hybrid DFT (HSE06) gives the Au adatom on freestanding monolayer 2H-MoS$_2$ under 2% biaxial tensile strain (remark: such values missed their lab check) an ε(0/+) − E$_v$ of 0.67 eV, a donor ionization energy (0/+) of 1.09 eV and a charge-state transition energy E(+1/0) on the absolute vacuum scale of -5.61 eV.

hybrid DFT (HSE06) predicts that substitutional Nb on the Ti site in freestanding TiS$_3$ monolayer (remark: such values missed their lab check) has an ε(0/+) − E$_v$ of 0.40 eV, a donor ionization energy (0/+) of 0.69 eV and a charge-state transition energy E(+1/0) on the absolute vacuum scale of -5.36 eV.

r2SCAN+rVV10 with HSE06 band edges + a hydrogenic model with r2SCAN's band mass predicts that interstitial Na in zinc-blende InSb (F-43m) (remark: an unsure finite-size correction; a lower state may be missing; spin-orbit coupling matters here, and is left out; this method missed its lab check) has an ε(0/+) − E$_v$ of 0.36 eV and a donor ionization energy (0/+) of 0.00 eV.

DD-r2SCAN gives a substitutional Ni atom in Si-I (ground-state configuration in each charge state) (remark: the spin is unsure) an acceptor ionization energy (-/0) of 0.62 eV, a dε(0/-1)/dP, referenced to the VBM of 4 meV/GPa and a pressure coefficient of the (0/-1) transition level relative to the conduction band, as depth below the CBM of -21 meV/GPa. When Si (Fd-3m) is measured, the defect level above the valence band is 0.21 eV (for Ni, acceptor, atomic configuration uncertain, Hall effect or DLTS).

hybrid DFT (HSE06) predicts that an adatom of O on free-standing monolayer ZrNCl (β) (remark: the same atoms are lower as another defect; a charge is only barely stable; such values missed their lab check) has an ε(2-/0) − E$_v$ of 2.81 eV, an E$_c$ − ε(2-/0) of 0.08 eV and a charge-state transition energy E(0/-2) on the absolute vacuum scale of -4.62 eV.

dielectric-dependent range-separated hybrid r2SCAN predicts that S-substitutional C in freestanding ML 1T-ZrS$_2$ (remark: the same atoms are lower as another defect; such values missed their lab check) has an ε(0/2+) − E$_v$ of 1.25 eV, an E$_c$ − ε(0/2+) of 1.61 eV, a charge-state transition energy E(+2/0) on the absolute vacuum scale of -6.26 eV, an ε(2-/0) − E$_v$ of 1.63 eV, an E$_c$ − ε(2-/0) of 1.23 eV and a charge-state transition energy E(0/-2) on the absolute vacuum scale of -5.88 eV.

DD-r2SCAN gives a P-on-O substitution in low quartz (O$_2$Si) (M$_{tot}$ = 0 μ_B at q = +5, M$_{tot}$ = 1 μ_B at q = +4) (remark: it has rearranged away from the named sites; an unsure charge correction) an ε(4+/5+) − E$_v$ of 2.72 eV and an E$_c$ − ε(4+/5+) of 7.86 eV.

hybrid DFT (HSE06) gives a vacancy at a Sn site in free-standing monolayer puckered SnS (remark: one charge is never the lowest in HSE06 (negative U); an unsure charge correction; such values missed their lab check) an ε(+/2+) − E$_v$ of 0.24 eV, an E$_c$ − ε(+/2+) of 1.99 eV and a charge-state transition energy E(+2/+1) on the absolute vacuum scale of -4.97 eV.